DFT results

DFT (r2SCAN) predicts that an O atom (bonded to 1 In, 1 Ga and 1 Zn; to 2 Ga and 1 Zn without the defect; 2.72 Å from the defect) at an O vacancy holding two H (charge +2; as one H on metal and a hydroxyl; the missing O was bonded to 1 In, 1 Ga and 1 Zn; nearest metals In at 2.0 Å, Ga at 2.0 Å, Zn at 2.5 Å, Zn at 2.9 Å and Ga at 2.9 Å) in a-InGaZnO4 (cooling rate 3 K/ps) (remark: not checked against measurements; a learned potential made the glass; without the cell's charged background, about 0.2 eV higher per unit of positive charge; with the core hole its sign may differ) has an O 1s XPS binding energy shift (initial-state approximation) referenced to the mean of all O sites in the defect-free film of 0.13 eV and a ΔEB(O 1s, initial state) with respect to the same site in the defect-free cell of 0.52 eV.